slab of Ge(110) whose top-layer atoms are each capped with one H, etch step (*Ge)(*GeH)2Ge(OCH3) + HCl(g) → (*Ge)(*GeH)GeCl(OCH3) + *GeH2 (HCl breaking the Ge-Ge chain bond), simulation box with 1.36 nm² in-plane area by rev-vdW-DF2//r2SCAN+rVV10 (remark: not checked against measurements) -> adsorption energy before reaction (negative if bound) -0.35 eV, reaction energy (from the separated reactants to the product) 0.55 eV
hydrogen-passivated Si$_{0.5}$Ge$_{0.5}$(100)-2×1 surface with a single H bonded to every dimer atom, etch step H2O2(g) → H2O (near the surface, with no covalent bond to it) + O (on the site's neighbour Si and a further Si), with the surface's Si-Si parted (the first reaction of H2O2 near the Ge-Si back bond of (*Ge)(*Si)(*SiH)GeH), near the site: one Si that starts bonded to Si at 2.34, Si at 2.36, Si at 2.39 and Ge at 2.40 Å, 1.22 nm² cell by rev-vdW-DF2//r2SCAN+rVV10 (remark: not checked against measurements; one random arrangement of the alloy) -> adsorption energy before reaction (negative if bound) -0.28 eV, reaction energy (from the separated reactants to the product) -4.59 eV